| compound | space group | method | remark | heat of formation [eV atom⁻¹] |
|---|---|---|---|---|
| FeCo2Al4 | I4/mmm | optB88-vdW | - | -0.5 |
| Hf₂ZnN | #63 | PET-OMat-S (machine-learned potential) | - | -1.1 |
| Zr3S4Se2 | P3m1 | DFT (LDA) | doubtful: it includes the strain energy of another functional's geometry | -1.6 |
| V2Ru | P4/mmm | DFT-PBEsol | - | -0.3 |
| GaAl₄As₅ | #160 | GAM | - | 0.1 |
| IrNiCu₂ | #99 | DFT-HSE06 | - | 0.2 |
| GeSnSSe | #166 | DFT-HSE06 | - | -0.2 |
| Ca2AlBiO6 | R3 | RPA@r2SCAN | - | -2.5 |
| AgPt₃ | #47 | DFT-HSE06 | doubtful: it includes the strain energy of another functional's geometry | 0.0 |
| AlGa₃N₂As₂ | #156 | DFT-r2SCAN | - | -0.2 |
| Nb₃MoS₅Se₃ | #156 | r2SCAN+D3(BJ) | - | -1.1 |
| Zr₂Nb₂CN | #10 | DFT-PBEsol | - | -0.9 |
| TiNb3W2Al2 | I4mm | PET-OMAD-S (machine-learned potential) | - | -0.2 |
| LaLuS₃ | #63 | DFT-PBEsol | - | -2.2 |
| BAl₂As₃ | #156 | r2SCAN-L | - | -0.2 |
| LaIr | #194 | DFT-r2SCAN | - | -0.8 |